Calculated properties

[scalar-relativistic r2SCAN] isolated neutral Ne–Al diatomic system, lowest-energy state found, ratio of the interatomic potential to the unscreened nuclear repulsion (remark: not checked against measurements): screening function φ(0.4 Å) = 0.135, screening function φ(0.45 Å) = 0.112, screening function φ(0.5 Å) = 0.0947, screening function φ(0.6 Å) = 0.0724, screening function φ(0.7 Å) = 0.0557, screening function φ(0.8 Å) = 0.0377
[DFT (r2SCAN)] amorphous InGaZnO4 of low density (5.24 g/cm³), Ga atom (bonded to 4 O; 3.98 Å from the defect) at interstitial H (charge -1; as a hydroxyl; nearest metals Zn at 2.4 Å, Zn at 2.5 Å, Zn at 2.6 Å, In at 3.1 Å and Ga at 3.3 Å) (remark: not checked against measurements; a learned potential made the glass; metals trap two of the electrons, and in HSE06 such forms are almost never as stable as charge +1; includes a lasting rearrangement of the glass; without the cell's charged background, about 0.2 eV higher per unit of positive charge; with the core hole its sign may differ): initial-state contribution to the Ga 1s binding energy shift from the average over Ga atoms in the defect-free film = -0.28 eV, Ga 1s binding energy shift without final-state effects, relative to the same atom in the absence of the defect = -0.29 eV
[r2SCAN+rVV10] single Mo adatom at a close-packed step of Ta(110) (remark: the program warned about an electronic state; the slab's magnetism may be an artefact): energy change for attachment to the step from the lower terrace, relative to the terrace site = -1.233 eV
[ωB97M(2) with measured sublimation enthalpies] reaction Zn(C2H5)2(g) + MoO2Cl2(g) → Mo(s) + ZnCl2(g) + C2H6(g) + 2 CO(g) + 2 H2(g) (remark: the same calculation in ωB97M-V missed its lab check): 298 K reaction enthalpy = 0.41 eV
[hybrid DFT (HSE06)] monoclinic HfO2, As_Hf, chemical potentials referenced to the elemental phases (remark: a hybrid suits this metal reservoir poorly; not checked against measurements): ΔH_f (E_F = E_VBM + E_g/2) = 8.15 eV, lowest-formation-energy charge state at midgap = -1 e, defect formation energy at the valence band maximum (q = +1) = 6.34 eV, defect formation energy at the valence band maximum (q = -1) = 10.99 eV
[PBE0-D3(BJ)] gas-phase reaction Al(C2H5)2Cp → AlH(C2H5)Cp + C2H4 (remark: the same calculation in ωB97M-V missed its lab check): molar enthalpy of reaction at 298 K = 131.2 kJ/mol, Δ_rS(298 K, 1 bar) = 153 J/(mol K)
[ωB97M-V/C-PCM//B3LYP-D4] the aqueous cleavage of the Si-N bond of SiF3-NHSiH3 (a cluster model of silicon nitride) by HF with H3PO4, 3 further explicit waters, etchant at 1 mol/L, its parts already together, associative path (remark: this method missed its lab check; rough, as its top isn't a saddle; ωB97M-V's Si-N barriers are far below those from measured etch rates): largest free energy barrier at 25 °C measured from the reactants or any preceding on- or off-pathway minimum = 56.7 kJ/mol, log10 of the Eyring rate constant per bond (s⁻¹) at 25 °C and 1 M preassociated etchant = 2.9
[r2SCAN+rVV10] otherwise H-covered Ge(001)-2×1, with its top layer of Si, band of the bend of SiH bonded to two Ge (mixed with the bend of H bonded to two Si; the lower in wavenumber of 2 such; one mode per cell) at the reacting site after the step Cl* + H* → HCl(g) (with both atoms from the first of two neighbouring top atoms that aren't dimerised (SiH-Cl and SiH-H); each site atom also has an outer H), 2.6 nm² cell (remark: the product may have lower forms): fraction of the band's vibrational character from the assigned motion = 55 %
[r2SCAN with half a core hole] amorphous oxide with a metal composition of In:Ga:Zn = 3:1:1, O atom (neighbours Ga at 1.99 Å (which has 5 O), In at 2.16 Å (5 O), Ga at 2.20 Å (5 O), In at 2.38 Å (6 O)), defect-free, melt-quenched sample 2, broadened by 1 eV, energy scale aligned to the experimental peak of ZnO (remark: not checked against measurements; a learned potential made the glass): O K-edge absorption cross section at the 1st of 4 peaks = 1.00 Mb, O K-edge absorption cross section at the 2nd of 4 peaks = 1.04 Mb, oxygen K-edge X-ray absorption cross section at peak 3 of 4 = 0.39 Mb, O K-edge NEXAFS peak height (absolute cross section, 4th of 4 peaks) = 0.38 Mb
[r2SCAN+rVV10] wurtzite GaN containing 20.8 at.% scandium relative to total cations, zero stress, one Ga38Sc10N48 SQS supercell, coherent switching path through the planar layered-hexagonal structure: spontaneous polarisation along c, taken as half the switched charge = 123.9 μC/cm2, mean anion displacement relative to the cations = 1.230 Å, path-averaged dynamical charge of the anion = -2.99 e
[transition-state theory on r2SCAN+rVV10] hydroxylated (101) surface of α-cristobalite SiO2, 4.9 OH nm⁻², all single silanols, reaction O-ZrCl3* + H2O → O-ZrCl2(OH)* + HCl (co-reactant's ligand exchange; following O-H* + ZrCl4 → O-ZrCl3* + HCl; the grafted Zr is bonded to one O and one OH of the surface), A = 1.63 nm² per surface cell (remark: this method missed its lab check on barriers; the products lie above the transition state): log10 of the rate coefficient in s⁻¹ for crossing the barrier out of the adsorbed state at 400 °C = 7.0
[RPBE] a Ga dangling bond (backed by three N) near the interface of SiO2 on GaN(1-100), 0.7 Å into the GaN from interface 1, total charge 0, reaction: Ga• + H2 → Ga-H + H (remark: one path at one site in one model; the end was held apart, and is no minimum; not checked against measurements): final-state energy relative to the isolated neutral dangling bond and gas-phase H2 = 1.90 eV